r²SCAN run on amorphous In-Ga-Zn-O (In:Ga:Zn = 1:4:1), H atom (neighbours Ga at 1.57 Å (which has 3 O); nearest O at 2.63 and 2.69 Å) at an O vacancy holding two H (charge +2; as one H on metal and a hydroxyl; the missing O was bonded to 2 Ga and 1 Zn; nearest metals Ga at 1.9 Å, Ga at 2.2 Å, Zn at 2.6 Å, Ga at 3.0 Å and Ga at 3.6 Å) (remark: such values missed their lab check, which had only other elements; a learned potential made the glass) finished: C_Q(²H) = 0.074 MHz, EFG asymmetry parameter η = 0.16